{"formula": "orthorhombic YNbRh2Sb2", "sg": "#31", "xc": "r2SCAN meta-GGA", "electron effective mass m* [m_e]": 0.87}
{"formula": "orthorhombic Mg5Ag2In2", "sg": "#64", "xc": "r2SCAN meta-GGA", "average QTAIM atomic volume of Mg [Å³]": 7.9, "average QTAIM atomic volume of Ag [Å³]": 36.6, "average QTAIM atomic volume of In [Å³]": 43.6}
{"formula": "CeFe2Si2", "sg": "I4/mmm", "xc": "r2SCAN meta-GGA", "μ_0M [T]": 0.84, "spin polarization at the Fermi level [%]": 49}
{"formula": "orthorhombic SrPtAl", "sg": "#57", "xc": "r2SCAN meta-GGA", "perceptual lightness L*": 77, "color coordinate a*": -4, "CIELAB b*": -5, "CIE 1976 a,b chroma": 6}